crystal, symmetry, theory, remark, formation energy from the elements [eV/atom], experimental value
ZrPd₂Cu, I4/mmm, SevenNet-0 (machine-learned potential), -, -0.6, -
CaCdPH, P63mc, MACE-MPA-0 (machine-learned potential), -, -0.6, -
Hg₂CdSn₂S₅, R3m, SevenNet-0 (machine-learned potential), -, -0.2, -
Cu₇Ru, Fm3̄m, DFT-PBEsol, -, 0.2, -
CsCdSbP₂, C2/m, DFT-PBEsol, -, -0.2, -
Zn₂GaBiO₆, R3, DFT-PBEsol, -, -1.4, -
Co₃Ga₂Zn₂, R3̄m, DFT-r2SCAN, -, 0.0, -
Li₂WF₆, P3̄1c, PET-MAD-S 1.6 (machine-learned potential), -, -2.8, -
RbKMg₂BiSb, Aem2, DFT-HSE06, -, -0.6, -
NbMo3S4Se4, P-6m2, r2SCAN+D3(BJ), -, -0.9, -
Sc₆BC, P2/m, DFT-PBEsol, -, -0.1, -
Cs₂PbTe₂, Ibam, rMS-RPBEl, doubtful: it includes the strain energy of another functional's geometry, -0.8, -
NbS₂, R3m, r2SCAN+D3(BJ), -, -1.3, NbS2 (phase not stated): formation enthalpy -356 kJ/mol (298.15 K)
ScGe2BiTe5, P3m1, DFT (LDA), doubtful: it includes the strain energy of another functional's geometry, -0.4, -
C₂CdN₂Se₂, P2₁/c, PET-OMat-S (machine-learned potential), doubtful: it includes the strain energy of another functional's geometry, 0.2, -
Ti₃Ru₄, I4/mmm, SevenNet-l3i5 (machine-learned potential), -, -0.3, -